r2SCAN predicts that Ge_3≡Ge• with added NH2 near the interface of GeO2 on Ge(001) (1.4 angstroms inside the germanium from interface 2) (remark: one site in one model; the passivant also bonds to other atoms; its depth differs with its charge; this method missed its lab check) has a N-H bond distance, charge state 0 of 1.026 angstrom, a harmonic N-H stretch frequency at charge 0 of 3314 1/cm, a N-H stretching-mode wavenumber including anharmonicity, charge state 0 of 3122 1/cm, a harmonic ν̃(N–D) for defect charge 0 of 2422 1/cm and an anharmonic N-D stretching frequency, charge state 0 of 2320 1/cm. r2SCAN gives a Ga dangling bond (backed by two As and one O) with added NH2 near the interface of Al2O3 on cation-terminated In0.5Ga0.5As(001) (interface 1 (cation-terminated upper (001) face of In0.5Ga0.5As under Al2O3), 0.4 Å into In0.5Ga0.5As) (remark: one site in one model; this method missed its lab check) a N-H bond distance, charge state 0 of 1.017 angstrom, a harmonic N-H stretch frequency at charge 0 of 3468 1/cm, a N-H stretching-mode wavenumber including anharmonicity, charge state 0 of 3310 1/cm, a harmonic ν̃(N–D) for defect charge 0 of 2534 1/cm and an anharmonic N-D stretching frequency, charge state 0 of 2449 1/cm. r2SCAN gives a Si vacancy with added 3 H near the interface of nitrided SiO2 on 4H-SiC(11-20) (2.2 Å into the 4H-SiC from interface 1) (remark: one site in one model; this method missed its lab check) a N-H bond distance, charge state 0 of 1.012 angstrom, a harmonic N-H stretch frequency at charge 0 of 3545 1/cm, a N-H stretching-mode wavenumber including anharmonicity, charge state 0 of 3400 1/cm, a harmonic ν̃(N–D) for defect charge 0 of 2590 1/cm and an anharmonic N-D stretching frequency, charge state 0 of 2512 1/cm. r2SCAN gives a (V_N + 2H) defect near the interface of Si3N4 on the polar surfaces of GaN (distance from interface 2 6.0 Å, within GaN, (000-1) N-face in contact with Si3N4) (remark: one site in one model; its depth differs with its charge; this method missed its lab check) a N-H bond distance, charge state +3 of 1.016 angstrom, a harmonic N-H stretch frequency at charge +3 of 3501 1/cm, a N-H stretching-mode wavenumber including anharmonicity, charge state +3 of 3360 1/cm, a harmonic ν̃(N–D) for defect charge +3 of 2558 1/cm and an anharmonic N-D stretching frequency, charge state +3 of 2482 1/cm.